According to r2SCAN on r2SCAN+rVV10 geometries, the reaction Si-O + H2 → Si-H + H-O of one molecule with one Si-O bond in amorphous HfSiO4 (at one 1.61 Å bond picked as typical, with the attacked Si bonded to 4 O, and the leaving O to 2 Si at an angle of 136° to the bond) (remark: barely checked against measurements; a learned potential made the glass; probably about 0.2 eV too low, to judge by coupled cluster on molecules; the search is unsure in glasses with a metal; the highest of 2 saddles; the attacked bond doesn't fully break; a higher saddle may lie on the way) has an energy of the transition state with respect to the separated reactants (free molecule and glass) of 2.69 eV and a reaction barrier measured from the molecule's most stable state beside the bond of 2.62 eV. According to rev-vdW-DF2//r2SCAN+rVV10, the reaction Zr(NMe2)4 → ZrC8H24N4(H)* (in which the surface's O-H bond parts, with what it took from the surface in brackets; Zr(NMe2)4 = tetrakis(dimethylamido)zirconium) on amorphous HfO2 with 6.7 OH per 100 Å² of surface (A = 1.19 nm² per cell) (remark: r2SCAN+rVV10 missed its lab check on barriers; from a constrained structure, not a true saddle; one patch of a glass that a learned potential made) has a saddle-point energy relative to the isolated reactants of -1.87 eV.